{"formula": "H/Ge(111) at a coverage of one H on every top-layer Ge atom", "case": "etch step (*Ge)Ge(OH)3 + HCl(g) → *GeH + GeCl(OH)3(g) (HCl breaking the last Ge-Ge back bond), 1.25 nm² cell", "xc": "rev-vdW-DF2//r2SCAN+rVV10", "remark": "r2SCAN+rVV10 missed its lab check on barriers", "activation barrier (from the adsorbed state) [eV]": 1.48, "transition-state energy (relative to the separated reactants) [eV]": 1.04, "reverse barrier (from the adsorbed products) [eV]": 1.18}
{"formula": "low-cristobalite SiO2(101) carrying 4.9 single silanol (≡Si–OH) sites per nm²", "case": "etch step (*NH)2(*O)SiF + H(g) → (*NH)2SiHF + *O• (H• breaking the Si-O back bond, from the Si side; NH in place of two of the site's O neighbours), 1.63 nm² cell", "xc": "rev-vdW-DF2//r2SCAN+rVV10", "remark": "r2SCAN+rVV10 missed its lab check on barriers; a lower path may exist; semilocal DFT tends to lower or remove radicals' barriers; the saddle may be that of another motion", "activation barrier (from the adsorbed state) [eV]": 1.98, "transition-state energy (relative to the separated reactants) [eV]": 1.89, "reverse barrier (from the adsorbed state) [eV]": 1.15, "overall barrier (largest rise from any state to a later one) [eV]": 1.98}
{"formula": "Si(100)(2×1)-Br, one Br atop each dimer atom", "case": "etch step (*Si)2(*SiBr)SiBr + Cl(g) → (*Si)2SiBrCl + *SiBr• (Cl• breaking the Si-Si dimer bond), 1.18 nm² cell", "xc": "RPBE//r2SCAN+rVV10", "remark": "r2SCAN+rVV10 missed its lab check on barriers; a barrierless path may exist; semilocal DFT tends to lower or remove radicals' barriers", "activation barrier (from the adsorbed state) [eV]": 0.70, "reverse barrier (from an intermediate) [eV]": 0.81}
{"formula": "β-phase Si3N4 (0001) surface functionalized with NH2 at 6.0 groups/nm² and NH at 6.0 groups/nm²", "case": "etch step (*N)2(*NH)Si(OCH3) + HCl(g) → (*N)2(*NH)SiCl + CH3OH(g) (HCl replacing OCH3), 1.50 nm² cell", "xc": "HSE06-D3(BJ)//r2SCAN+rVV10 with a CCSD(T) cluster correction", "remark": "r2SCAN+rVV10 missed its lab check on barriers; a higher saddle may lie on the way; a proton is already shared or passed in the adsorbed state; the saddle may be that of another motion", "activation barrier (from the adsorbed state) [eV]": 2.55}
{"formula": "clean wurtzite ZnO(10-10) surface", "case": "reaction InMe3 → InMe2* + Me* (dissociative adsorption), 1.34 nm² cell", "xc": "r2SCAN+rVV10", "remark": "this method missed its lab check on barriers; a lower path may exist", "activation barrier (from the adsorbed state) [eV]": 0.60, "transition-state energy (relative to the separated reactants) [eV]": -1.32, "reverse barrier [eV]": 0.75}
{"formula": "NH2- and H-covered AlN(10-10), each outermost Al bearing one NH2 and each outermost N one H", "case": "reaction N-H* + AlBr3 → N-AlBr2* + HBr (first ligand exchange), 0.93 nm² cell", "xc": "HSE06-D3(BJ)//r2SCAN+rVV10", "remark": "r2SCAN+rVV10 missed its lab check on barriers", "activation barrier (largest rise from a minimum to a saddle) [eV]": 0.62, "reverse barrier (largest rise from a minimum to a saddle) [eV]": 0.69}
{"formula": "Si0.5Ge0.5(100)-2×1 with one F saturating the dangling bond of each dimer atom", "case": "etch step (*Si)SiF3 + *Ge-F → *Si-*Ge + SiF4(g), where the two that stay were already bonded before the step (SiF4 leaving, with a neighbour's F; once the site has reacted with 2 F2), at the Si that starts bonded to F at 1.56, F at 1.58, F at 1.60 and Si at 2.33 Å, whose 2.33 Å bond breaks, 1.22 nm² cell", "xc": "r2SCAN+rVV10", "remark": "this method missed its lab check on barriers; one random arrangement of the alloy", "activation barrier [eV]": 0.98}